First-principles data

Task: estimate the r²SCAN result for PtNiAl2 (P4/mmm).
Answer: electronic density of states near the Fermi level (within about 0.2 eV) 0.355 states/eV per atom, ⟨vF⟩ 7.547 10⁵ m/s, unscreened plasma energy averaged over polarisation directions 7.080 eV, Drude ħω_p (ab-plane component) 7.181 eV, c-axis Drude plasma frequency 6.875 eV and product of resistivity and electron mean free path, averaged over directions 8.398 10⁻¹⁶ Ω m²

Task: estimate the MS2 result for cubic Mn1 Ta1 (Pm-3m).
Answer: electronic density of states near the Fermi level (within about 0.2 eV) 0.245 states/eV per atom and ⟨vF⟩ 7.271 10⁵ m/s

Task: estimate the r²SCAN+SOC result for orthorhombic N1 Sc1 Ti2 (Cmmm).
Answer: electronic density of states near the Fermi level (within about 0.2 eV) 0.830 states/eV per atom and ⟨vF⟩ 2.665 10⁵ m/s

Q: What does HSE06 give for orthorhombic Ru1 V5 (Cmmm)?
A: The electronic density of states near the Fermi level (within about 0.2 eV) is 0.669 states/eV per atom.

Task: estimate the r²SCAN result for orthorhombic Au2 Cu1 Ni1 Sn2 (Immm).
Answer: electronic density of states near the Fermi level (within about 0.2 eV) 0.414 states/eV per atom

Q: What does rMGGAC give for tetragonal As1 O1 Se1 (I4/mmm)?
A: The electronic density of states near the Fermi level (within about 0.2 eV) is 0.057 states/eV per atom.

Task: estimate the PBEsol result for orthorhombic Ge1 Pd5 Ru1 Si2 (Amm2).
Answer: electronic density of states near the Fermi level (within about 0.2 eV) 0.477 states/eV per atom, G_VRH 45.57 GPa, modulus of elasticity (Hill average) 126.9 GPa, Hill-averaged Poisson ratio 0.392, aggregate compressional wave velocity VP 5.090 km/s and aggregate shear-wave velocity VS 2.146 km/s

Task: estimate the vdW-DF-cx result for cubic Au2 Sn1 Zn1 (Fm-3m).
Answer: electronic density of states near the Fermi level (within about 0.2 eV) 0.381 states/eV per atom and ⟨vF⟩ 11.63 10⁵ m/s

Task: estimate the r²SCAN+SOC result for tetragonal Co1 Fe2 Ge1 (P4/mmm).
Answer: electronic density of states near the Fermi level (within about 0.2 eV) 0.788 states/eV per atom, maximum site-projected spin moment 2.664 μ_B and maximum magnitude of the site-projected orbital moment 0.066 μ_B

Q: What does AM05+SOC give for tetragonal Cu1 Hf1 Sc1 (I4mm)?
A: The electronic density of states near the Fermi level (within about 0.2 eV) is 1.350 states/eV per atom and the ⟨vF⟩ is 2.154 10⁵ m/s.

Task: estimate the HSE06 result for cubic Au4 Si1 (Im-3m).
Answer: electronic density of states near the Fermi level (within about 0.2 eV) 0.243 states/eV per atom

Task: estimate the LDA result for orthorhombic Ge4 Mo1 Ti1 (Cmmm).
Answer: electronic density of states near the Fermi level (within about 0.2 eV) 0.418 states/eV per atom

Task: estimate the vdW-DF2 result for tetragonal Ba2 O6 Ru1 Sr1 (I4/m) (-1.5% biaxial strain in the (001) plane, other dimensions held) (remark: not the ground state).
Answer: electronic density of states near the Fermi level (within about 0.2 eV) 0.494 states/eV per atom, spin polarization ratio near the Fermi energy 94.13 % and maximum site-projected spin moment 1.195 μ_B

Q: What does r²SCAN give for tetragonal Mg2 Sn2 Sr1 (I4/mmm) (+1.2% uniaxial strain along [110])?
A: The electronic density of states near the Fermi level (within about 0.2 eV) is 0.281 states/eV per atom, the strain energy per atom is 0.568 meV per atom and the uniaxial tensile stress (negative in compression) is 0.548 GPa.

Q: What does revTPSS give for cubic Hf1 Mg1 Ni1 Zn1 (F-43m)?
A: The electronic density of states near the Fermi level (within about 0.2 eV) is 0.529 states/eV per atom and the ⟨vF⟩ is 3.946 10⁵ m/s.

Task: estimate the HISS result for trigonal Al2 La1 Pt2 Sc1 (P-3m1) (at 4 GPa).
Answer: electronic density of states near the Fermi level (within about 0.2 eV) 0.432 states/eV per atom